DFT results

Within AFQMC on cohesion (with the RPA's size correction), Li$_{2}$B$_{3}$O$_{4}$N (I$\bar{4}$m2) is found to have a cohesive energy from auxiliary-field quantum Monte Carlo of 5.93 eV per atom and a correlation fraction of the cohesive energy (E$_{coh}$^corr/E$_{coh}$) of 29 %.

ZnGa$_{2}$GeAs$_{4}$ (I$\bar{4}$2m) was studied in AFQMC on cohesion (with the RPA's size correction), where its cohesive energy from auxiliary-field quantum Monte Carlo equals 3.21 eV per atom and its correlation fraction of the cohesive energy (E$_{coh}$^corr/E$_{coh}$) equals 52 %.

MgBe$_{6}$C$_{2}$N$_{2}$ (R$\bar{3}$m) was studied in AFQMC on cohesion (with the RPA's size correction), where its cohesive energy from auxiliary-field quantum Monte Carlo equals 4.94 eV per atom and its correlation fraction of the cohesive energy (E$_{coh}$^corr/E$_{coh}$) equals 28 %.

Within AFQMC on cohesion (with the RPA's size correction), Be2SiON2 (I-4m2) is found to have a cohesive energy from auxiliary-field quantum Monte Carlo of 5.95 eV per atom and a correlation fraction of the cohesive energy (E$_{coh}$^corr/E$_{coh}$) of 30 %.

Be$_{4}$P$_{2}$S (I$\bar{4}$m2) was studied in AFQMC on cohesion (with the RPA's size correction), where its cohesive energy from auxiliary-field quantum Monte Carlo equals 4.06 eV per atom and its correlation fraction of the cohesive energy (E$_{coh}$^corr/E$_{coh}$) equals 34 %.

BeAlAsTe (Pmn2$_{1}$) was studied in AFQMC on cohesion (with the RPA's size correction), where its cohesive energy from auxiliary-field quantum Monte Carlo equals 3.69 eV per atom and its correlation fraction of the cohesive energy (E$_{coh}$^corr/E$_{coh}$) equals 38 %.

Cu$_{2}$GaAlS$_{4}$ (I$\bar{4}$) was studied in AFQMC on cohesion (with the RPA's size correction), where its cohesive energy from auxiliary-field quantum Monte Carlo equals 4.13 eV per atom and its correlation fraction of the cohesive energy (E$_{coh}$^corr/E$_{coh}$) equals 41 %.

Within AFQMC on cohesion (with the RPA's size correction), Ag4TeO5 (I4/m) is found to have a cohesive energy from auxiliary-field quantum Monte Carlo of 3.23 eV per atom and a correlation fraction of the cohesive energy (E$_{coh}$^corr/E$_{coh}$) of 65 %.

KAuSe$_{2}$ (P4/mbm) was studied in AFQMC on cohesion (with the RPA's size correction), where its cohesive energy from auxiliary-field quantum Monte Carlo equals 3.04 eV per atom and its correlation fraction of the cohesive energy (E$_{coh}$^corr/E$_{coh}$) equals 57 %.

LiMoAsS (R3m) was studied in AFQMC on cohesion (with the RPA's size correction), where its cohesive energy from auxiliary-field quantum Monte Carlo equals 4.46 eV per atom and its correlation fraction of the cohesive energy (E$_{coh}$^corr/E$_{coh}$) equals 74 %.

Within AFQMC on cohesion (with the RPA's size correction), BaZr(BO3)2 (R-3) is found to have a cohesive energy from auxiliary-field quantum Monte Carlo of 6.87 eV per atom and a correlation fraction of the cohesive energy (E$_{coh}$^corr/E$_{coh}$) of 28 %.

Within AFQMC on cohesion (with the RPA's size correction), c-trizirconium tetranitride (I$\bar{4}$3d) is found to have a cohesive energy from auxiliary-field quantum Monte Carlo of 7.16 eV per atom and a correlation fraction of the cohesive energy (E$_{coh}$^corr/E$_{coh}$) of 43 %.

YAgOTe (P4/nmm) was studied in AFQMC on cohesion (with the RPA's size correction), where its cohesive energy from auxiliary-field quantum Monte Carlo equals 5.14 eV per atom and its correlation fraction of the cohesive energy (E$_{coh}$^corr/E$_{coh}$) equals 36 %.

Within AFQMC on cohesion (with the RPA's size correction), radium diiodide (Fm$\bar{3}$m) is found to have a cohesive energy from auxiliary-field quantum Monte Carlo of 3.47 eV per atom and a correlation fraction of the cohesive energy (E$_{coh}$^corr/E$_{coh}$) of 25 %.

wurtsalt ZnZrN$_{2}$ was studied in AFQMC on cohesion (with the RPA's size correction), where its cohesive energy from auxiliary-field quantum Monte Carlo equals 5.44 eV per atom and its correlation fraction of the cohesive energy (E$_{coh}$^corr/E$_{coh}$) equals 44 %.

Within AFQMC on cohesion (with the RPA's size correction), MoN2 (P-6m2) is found to have a cohesive energy from auxiliary-field quantum Monte Carlo of 5.76 eV per atom and a correlation fraction of the cohesive energy (E$_{coh}$^corr/E$_{coh}$) of 79 %.